| Crystal | Functional | Remark | Atomic adsorption energy at the ascending step edge, relative to the free atom (negative if bound) [eV] |
|---|---|---|---|
| a single In adatom at a B step (with a triangular microfacet) of Rh(111) | r²SCAN+rVV10 | this method missed its lab check on metal adatoms; the slab's magnetism may be an artefact | -4.512 |